Calculated properties

rev-vdW-DF2//r²SCAN+rVV10 gives SiH2Me2 adsorbed on α-cristobalite SiO2(101) with 4.9 single silanols per nm² (undissociated, 0.61 molecules/nm²) (remark: the same calculation in r2SCAN+rVV10 missed its lab check) a binding energy to the surface (negative if bound) of -0.35 eV.
RPBE-D3//r²SCAN+rVV10 predicts that bare m-ZrO2(001) with adsorbed AlCl3 (undissociated, 0.93 molecules/nm²) (remark: not checked against measurements; counts from the monomer, though the vapour can be largely dimers; the surface is metastable, as it has a lower form; at best metastable, as a reacted form is lower in r2SCAN+rVV10) has a binding energy to the surface (negative if bound) of -2.58 eV.
r²SCAN+rVV10//rev-vdW-DF2 gives cyclo[CH2CH2CH2CH2CH2] adsorbed on Mo(321) (remark: the same calculation in rev-vdW-DF2 missed its lab check) a ΔE_ads (negative for stable adsorption) of -0.84 eV and a formation energy with CH4(g) and H2(g) as reference states of 3.09 eV.
r²SCAN+rVV10 gives BF3 on free-standing single-layer h-BN (undissociated, 0.74 molecules/nm²) (remark: not checked against measurements) a binding energy to the surface (negative if bound) of -0.28 eV.
optB88-vdW//rev-vdW-DF2 predicts that the SiH4 adsorbate on the Si termination of TiSi(210) (axis convention b < c < a) (remark: the same calculation in rev-vdW-DF2 missed its lab check) has a ΔE_ads (negative for stable adsorption) of -1.04 eV.
ωB97M-V//r²SCAN+rVV10 predicts that Cl2 adsorbed on fluorinated monoclinic HfO2(001), with 7.6 bridging F per nm² (coverage 0.95 per nm², intact) (remark: not checked against measurements; one of several forms of this termination; the surface is metastable, as it has a lower form) has a binding energy to the surface (negative if bound) of -0.51 eV.
r²SCAN+rVV10//rev-vdW-DF2 predicts that atomic bromine adsorbed on the Si-terminated (112) surface of tetragonal MoSi2 with 7.3 preadsorbed silicon atoms per nm² (periodic surface cell of 1.24 square nanometres) (remark: the same calculation in rev-vdW-DF2 missed its lab check on clean surfaces; the surface itself rearranges; the layer rearranges into a lower form than its reference; the search may have missed a lower arrangement of the layer) has a ΔE_ads (negative for stable adsorption) of -3.28 eV and a ΔE_ads relative to the clean surface (positive = weaker adsorption) of 0.09 eV.
RPBE-D3//r²SCAN+rVV10 gives MeSH adsorbed on a free monolayer of MoS2 (undissociated, 0.72 molecules/nm²) (remark: not checked against measurements) a binding energy to the surface (negative if bound) of -0.29 eV.
r²SCAN+rVV10//rev-vdW-DF2 predicts that CH2NH* on the Mo/N-terminated β-Mo2N(001) surface (remark: the same calculation in rev-vdW-DF2 missed its lab check) has a ΔE_ads (negative for stable adsorption) of -2.71 eV and a reaction energy to form it from the gases CH4, NH3 and H2 of -0.03 eV.
r²SCAN+rVV10//rev-vdW-DF2 predicts that CHCOH_ads on iridium (211) (remark: the same calculation in rev-vdW-DF2 missed its lab check) has a ΔE_ads (negative for stable adsorption) of -4.55 eV and a reaction energy to form it from the gases CH4, H2O and H2 of 1.44 eV.
r²SCAN+rVV10//rev-vdW-DF2 gives AlH2(Me-amd) adsorbed on the Al/Sc-terminated (111) surface of Al3Sc (Me-amd: N,N'-dimethylacetamidinate) (remark: the same calculation in rev-vdW-DF2 missed its lab check; some starts fell apart, so it may be short-lived) a ΔE_ads (negative for stable adsorption) of -1.56 eV and an E_form using solid Al and CH4, NH3 and H2 gases as references of 3.19 eV.
vdW-DF2 gives NH3 adsorbed on a bare CoSi2(111) slab with a Si-Co-Si surface trilayer (undissociated, 0.91 molecules/nm²) (remark: not checked against measurements) a binding energy to the surface (negative if bound) of -0.53 eV.
r²SCAN+rVV10//rev-vdW-DF2 gives Al(CH3)3 on chlorine-covered, Al-terminated θ-CuAl2(001) (Cl coverage 5.5 nm⁻²) (periodic surface cell of 1.46 square nanometres) (remark: the same calculation in rev-vdW-DF2 missed its lab check on clean surfaces; the surface itself rearranges; the layer rearranges into a higher form than its reference, and a lower one may exist) a ΔE_ads (negative for stable adsorption) of -0.99 eV.
RPA+rSE@PBEsol//r²SCAN+rVV10 gives acetic acid adsorbed on bare α-Al2O3(0001) (undissociated, 0.73 molecules/nm²) (remark: at best metastable, as a reacted form is lower in r2SCAN+rVV10) a binding energy to the surface (negative if bound) of -1.62 eV.
optB88-vdW//rev-vdW-DF2 gives CH2NH surface species on a Mo5Si3(110) slab with silicon termination (remark: the same calculation in rev-vdW-DF2 missed its lab check) a ΔE_ads (negative for stable adsorption) of -2.23 eV and a reaction energy to form it from the gases CH4, NH3 and H2 of 0.12 eV.
CCSD(T)-corrected RPA+rSE//r²SCAN+rVV10 gives Si(100)-(2×1) with one OH and one H on each dimer (OH all on the same side of the row) and adsorbed HfCl4 (undissociated, 0.85 molecules/nm²) (remark: not checked against measurements) a binding energy to the surface (negative if bound) of -1.33 eV.